Calculated properties

r2SCAN meta-GGA predicts that SrHfO3 in No. 62 has an electronic permittivity by r2SCAN of 4.08.
evGW0 gives RbLiS in No. 129 a calculated band gap of 4.92 eV.
PBE with spin-orbit coupling, by independent particles and with the shift to HSE06's gap, at long wavelengths predicts that PbThF8 in No. 2 (gap: HSE06, wavelength: 589, thickness: 500) has a long-wave refractive index by independent particles with spin-orbit coupling of 1.69 and a long-wave birefringence by independent particles with spin-orbit coupling of 0.023.
HSE06 hybrid DFT gives RbNa3Th2P4 in No. 164 a calculated least direct gap of 1.74 eV.
PBE-D3(BJ) predicts that AlAsO4 with the LAU topology at 380 K and 3 bar has an energy above the quartz form of 13.2 kJ/mol per T.
DFT (PBE) gives the HgInAsSe (001) surface in No. 115 a surface energy of 0.11 J/m².
r²SCAN gives AlSb (dopant: Zn, doping density: 10^18.7/cm³, growth: 520 °C at anion share 0.5) (remark: in holes, at the solubility limit) a log10 of the doping limit per cm³ of 19.98.
r²SCAN+rVV10 predicts that the half-Heusler YPdBi (100) surface has a work function of 3.58 eV.
HSE06 hybrid DFT gives RbKS in Pnma a calculated band gap of 3.41 eV.
r2SCAN meta-GGA gives betaII-Li2ZnSiO4 a calculated least direct gap of 4.65 eV.
DFT (PBE) predicts that CrIr in No. 51 has a density of 15.50 g/cm³, an energy above competing phases of -81 meV/atom, a cohesive energy of 5.96 eV/atom and a states at Fermi level of 0.88 per eV per atom.
r2SCAN meta-GGA predicts that Ba(BrO3)Br in Cmc21 has a formation energy of -1.14 eV per atom.